| compound | space group | functional | average volume per atom [Å³/atom] |
|---|---|---|---|
| La2Ni9Si | Cmmm | r2SCAN | 14.0 |